Calculated properties

bixbyite In2O3 (Ia-3), Be on In's site, charge +1, spin 1, on the In site with 6 O at a mean 2.19 Å, about C1 symmetry, nucleus: In with 6 O at 2.14 to 2.32 Å, 2.24 Å from the atom with the most spin
functional: r2SCAN on HSE06 geometries
remark: a lower, rearranged state exists; the isotropic part lacks core polarization
isotropic part of the ¹¹⁵In hyperfine interaction: -39.4 MHz
axial hyperfine parameter b for indium-115 (with A∥ = a + 2b): -1.01 MHz

zinc blende InP, indium-on-phosphorus antisite (InP), charge +3, spin 1/2, about Cs symmetry, nucleus: In with 3 In at 2.87 to 3.06 Å and 2 P at 3.00 to 3.30 Å, part of the defect and with the most spin
functional: PBEsol on HSE06 geometries
remark: this charge is never the stable one; the isotropic part lacks core polarization
isotropic part of the ¹¹⁵In hyperfine interaction: -212 MHz
axial hyperfine parameter b for indium-115 (with A∥ = a + 2b): 123 MHz